First-principles data

## strontium stannate–lead titanate heterointerface grown on AgTaO3(001)
a dielectric-dependent hybrid+SOC results
valence band discontinuity ΔEv (positive if higher in SrSnO3): -1.84 eV
calculated band gap Eg of SrSnO3: 4.67 eV
calculated band gap Eg of PbTiO3: 2.46 eV

## InxGa1−xN (x = 0.0625)–AlxGa1−xN (x = 0.6875) heterointerface grown on GaN(0001)
HSE06+SOC results
remark: this method failed a lab check: barrier for holes
valence band discontinuity ΔEv (positive if higher in In0.0625Ga0.9375N): 0.491 eV

## Hg0.5Mg0.5Se0.9375Te0.0625–In0.375Al0.625As0.1875Sb0.8125 heterointerface grown on InAs(110)
HSE06+SOC results
valence band discontinuity ΔEv (positive if higher in Hg0.5Mg0.5Se0.9375Te0.0625): -1.07 eV
calculated band gap Eg of Hg0.5Mg0.5Se0.9375Te0.0625: 1.28 eV
calculated band gap Eg of In0.375Al0.625As0.1875Sb0.8125: 1.18 eV

## SrHfO3/PbHfO3 on KTaO3(001)
a dielectric-dependent hybrid+SOC results
valence band discontinuity ΔEv (positive if higher in SrHfO3): -1.20 eV
calculated band gap Eg of SrHfO3: 6.31 eV
calculated band gap Eg of PbHfO3: 3.05 eV